First-principles data

crystal; symmetry; system; method; remark; result
Pca2_1 ZrO₂:(Y,Ce) with 6.25% Y and 3.12% Ce on the cation sublattice and 1.56% charge-compensating V_O on the O sublattice; -; stress-free, one quasi-random Zr29Y2CeO63 cell, single domain, axis 1 the long one and 3 along the polarization as counted from fluorite; DFT-PBEsol; not checked against measurements; "piezoelectric stress constant e33 -1.34 C/m2; piezoelectric stress constant e31 -1.00 C/m2; piezoelectric stress constant e32 -1.63 C/m2; piezoelectric stress constant e15 -0.12 C/m2; piezoelectric stress constant e24 0.78 C/m2"
single tungsten solute atom on a substitutional site 2.1 Å below the (110) surface of molybdenum; -; -; BEEF-vdW on rescaled rev-vdW-DF2 geometries; the same calculation in rev-vdW-DF2 missed its lab check on pure metals; "E_sub (W replacing Mo, solid W and Mo as references) 0.01 eV; segregation energy relative to the equivalent site 4.4 Å below the surface (negative if this site is favored) 0.01 eV"
Zn,O-codoped wurtzite Al₀.₇₅Sc₀.₂₅N with 4.17% of the cation sites occupied by Zn and 4.17% of the anion sites by O; -; stress-free, one quasi-random Al34Sc12Zn2N46O2 cell, single domain; DFT-HSE06; the same calculation in r2SCAN+rVV10 missed its lab check; "piezoelectric tensor component d33 15.2 pm/V; piezoelectric tensor component d31 -5.7 pm/V; piezoelectric tensor component d15 -2.7 pm/V; effective d33,f of a film clamped by its substrate, along c 9.27 pm/V"
uncovered amorphous HfO₂ surface; -; reaction Hf(acac)* + Hacac(g) → Hf(acac)2* + H* (on O) at a top Hf atom (originally bonded to 5 O), 1.19 nm² cell; HSE06-D3(BJ)//r2SCAN+rVV10; "not checked against measurements; a state may be metastable; crowded by its periodic images; one patch of a glass that a learned potential made"; ΔE_rxn for the ligand-uptake step -1.61 eV
bare, unpassivated (110) NiAl; -; "N atom (bonded to 2 C and Sn, and to Al of the surface; N-C 1.47 Å, N-Sn 2.45 Å, N-surface Al 1.98 Å; one of 2 alike) of intact adsorbed Sn(NMe2)4, coverage 1.08 per nm²"; RPBE ΔSCF on r2SCAN+rVV10 geometries; "its lab check passed, but had no case like this; partly dissociated, with a bond stretched by over 18%"; binding energy Eb of the nitrogen 1s level with respect to the Fermi energy after calibration to one experimental line 397.93 eV
lone Ta ad-atom on Al(111); -; -; r2SCAN+rVV10; this method missed its lab check on barriers; surface migration energy by the hopping mechanism, easiest direction 0.138 eV
hydroxylated monoclinic ZrO2(-111), with 4.5 bridging OH per nm²; -; reacted HCOOH (split into CHO2 (on Zr) and H (on O)), coverage 0.75 per nm²; r2SCAN on r2SCAN+rVV10 geometries; other products may be lower; change in vacuum level on adsorption (after minus before) -0.17 eV
gas-phase reaction MoCl5 + Si(NH2)(OSiH3)3 → Mo(NH2)Cl4 + SiCl(OSiH3)3; -; "second reactant: a molecular model of an amino group on oxide; surface modeled: silicon oxynitride"; ωB97X-D3(BJ); -; "entropy of activation at 298 K and 1 bar (doublet pathway, from separated reactants) -223.8 J/(mol K); ΔZPVE from the separated reactants to the doublet TS 6.2 kJ/mol"
gas-phase reaction Mo(SiMe3)F5 → MoF5 + SiMe3; -; -; CCSD(T)//PBE0-D3(BJ); not checked against measurements; BDE at 298 K 153.3 kJ/mol
Al₇N₈Sc; #8; Ta incorporated on the Sc sublattice, an ordered alloy; DFT-r2SCAN; the spin is unsure; on-site magnetic moment of Ta in the -1 charge state, integrated over the PAW sphere 1.12 μB
clean Si(001)-2×1 with a single C atom at the nearest non-bonded equivalent surface site; -; reaction AsH3(g) → AsH2* + H* (dissociative adsorption) at the two atoms of one dimer (bare Si and bare Si), 2.36 nm² cell; rev-vdW-DF2//r2SCAN+rVV10; r2SCAN+rVV10 missed its lab check on barriers; "activation energy with respect to the adsorbed reactant 0.57 eV; apparent activation energy (TS relative to the separated reactants) -0.26 eV; reverse barrier 2.04 eV"
a-InGaZnO₄ (cooling rate 3 K/ps); -; "O atom (bonded to 2 Ga and 1 Zn; to 1 In, 2 Ga and 1 Zn without the defect; 3.57 Å from the defect) at an O vacancy (charge 0; the missing O was bonded to 3 In and 1 Zn; nearest metals In at 1.4 Å, In at 2.0 Å, In at 2.7 Å, Zn at 2.7 Å and Ga at 3.1 Å)"; LAK on r2SCAN geometries; "such values missed their lab check; a learned potential made the glass; it may ionize in a larger cell"; ¹⁷O QCC (C_Q) 4.00 MHz
titanium; #194; diffusion of interstitial H, no tunneling, in the fastest direction, nearly isotropic; r2SCAN+rVV10 + harmonic transition-state theory on rescaled r2SCAN geometries and vibrations; the same calculation in r2SCAN missed its lab check on activation energies; "common logarithm of the diffusion constant in m² s⁻¹ at 100 °C -14.2; common logarithm of the diffusion constant in m² s⁻¹ at 400 °C -10.5; common logarithm of the diffusion constant in m² s⁻¹ at 800 °C -8.9; activation energy for diffusion from the Arrhenius slope at 400 °C 0.60 eV; log10 D0 (D0 in m²/s, T = 400 °C) -6.1"
pair of bare Ru(0001) and, as its reference, amorphous SiO₂ with 4.1 OH/nm²; -; "initial uptake of tricarbonyl(trimethylenemethane)ruthenium after the inhibitor 2,2,6,6-tetramethyl-3,5-heptanedione (enol) (100 Pa; a layer with a one-molecule gap in each cell wherever it stays), precursor at 10 Pa"; transition-state theory on rev-vdW-DF2//r2SCAN+rVV10 (no better than guessing on published processes); "this method missed its lab check on sticking probabilities; first steps on ideal surfaces, not a film's selectivity; one patch of a glass that a learned potential made; the limits are for a further step that takes 1 s or no time; the reference surface relaxed to a lower form; the slab has a lower form; this approach missed its lab check on selectivity; uptake on Ru(0001) is rough; uptake on SiO2 may be too low"; "lower bound on the orders of magnitude by which uptake is faster on Ru(0001) than on SiO₂ at 250 °C 7.9; lower bound on the orders of magnitude by which uptake is faster on Ru(0001) than on SiO₂ at 350 °C 7.5; log10(uptake rate on Ru(0001) / uptake rate on SiO₂) at 250 °C, upper limit 10.3; log10(uptake rate on Ru(0001) / uptake rate on SiO₂) at 350 °C, upper limit 11.6"
rutile TiO2; P42/mnm; vacancy of Ti, charge 0, spin 1, about C1 symmetry; PBEsol on HSE06 geometries; the state is in doubt; "spin population summed over all O atoms 1.98 electrons; spin population summed over all Ti atoms 0.02 electrons"
first intermediate in the aqueous cleavage of the Si-Si bond of SiH2(OH)-SiH2CH3 (a cluster model of carbon-doped silicon) by F⁻; -; "3 further explicit waters, etchant at 1 mol/L, associative path; at this point: adduct"; ωB97M-V/SMD//B3LYP-D4; -; "Wiberg bond index of the Si–Si bond to the leaving group 0.94; IAO-derived charge of the silicon center 0.89 e; q_IAO(leaving Si) 0.54 e; WBI(Si–F, new bond) 0.33"
SiH₂Cl₂/Cu(100), clean surface; -; coverage 0.99 per nm², intact; r2SCAN+rVV10; at best metastable, as a reacted form is lower in r2SCAN+rVV10; "d_min(Si_ads-Cu_surf) 2.37 angstrom; d_min(Cl_ads-Cu_surf) 2.44 angstrom; d_min(H_ads-Cu_surf) 1.60 angstrom; maximum adsorption-induced Si–H bond length change 0.238 angstrom; maximum adsorption-induced Si–Cl bond length change 0.140 angstrom"
intermediate minimum on the reaction profile for Al–O scission by H₂PO₄⁻ in the water-solvated Al₂O₃ model cluster Al(OH)₂(H₂O)-OAl(OH)₂(H₂O); -; "3 further explicit waters, etchant at 1 mol/L, a path on which the metal first binds the new group; at this point: with the bond whole and a new group other than water on the metal"; ωB97M-V/SMD//B3LYP-D4; -; "Wiberg index of the scissile Al–O bond to the leaving group 0.46; IAO-derived charge of the aluminum center 1.55 e; q_IAO(leaving O) -0.92 e"
HfSiO4; I41/amd; vacancy of O, charge -1, spin 1/2, about Cs symmetry, nucleus: Hf with 7 O at 2.14 to 2.76 Å, with the most spin; PBEsol on HSE06 geometries; this charge is never the stable one; net spin within the atom's Voronoi cell 0.355 electrons
aqueous-phase hydrolysis of the Ge-O linkage by water in the Ge(OGeH₃)(OH)₂-OGeH₃ cluster representing GeO₂; -; 3 further explicit waters, in pure water, an alternative to the lowest path found, associative path; r2SCAN-D4/SMD//B3LYP-D4; this method missed its lab check; maximum Gibbs energy rise from the reactants or any minimum to a later transition state at 25 °C 46.4 kJ/mol
elemental silicon; -; defect pair of Au at a substitutional site and a F interstitial, charge +1, Cs but nearly C3v symmetry, local vibrational mode: the only one found about its light atoms, mainly a stretch of Si-F; DFT-r2SCAN; further local modes may be missing; Δω_harm (²⁸Si→³⁰Si, one Si at 1.62 Å from defect F) -10.3 cm-1
aqueous cleavage of the Ga-O bond of [Ga(OH)3-OSi(OH)3]⁻ (a cluster model of a silicate of Ga) by H2O2 (keeping its O-O bond); -; 3 further explicit waters, etchant at 1 mol/L, a path on which the metal first binds the new group; B3LYP-D4/C-PCM; "this method missed its lab check; the metal has fewer neighbors than in many solids, so may react far more easily than its film; the metal may hold too few waters; ωB97M-V's barriers on metals are below measured ones; forms with a further bridge, which can be much lower, were left out"; increase in Gibbs energy at 25 °C across the pair of points setting the barrier in ωB97M-V 62.7 kJ/mol
dried amorphous SiO₂ with 1.4 × 10¹⁴ free OH/cm² and strained, exposed surface Si; -; reaction SiCl4 → SiCl3* + Cl* (opening one of the surface's Si-O bonds), 1.45 nm² cell; r2SCAN+rVV10; "one patch of a glass that a learned potential made; the slab has a lower form"; "Bader net atomic charge of the reacting O at the saddle point -1.65 e; Bader net atomic charge of the reacting Cl at the saddle point -0.75 e"
CH₃CCH surface species on a TaSi₂(101̄2) slab with silicon termination; -; -; optB88-vdW//rev-vdW-DF2; the same calculation in rev-vdW-DF2 missed its lab check; "energy of adsorption (negative = exothermic) -2.46 eV; formation energy w.r.t. CH₄(g) + H₂(g) 2.31 eV"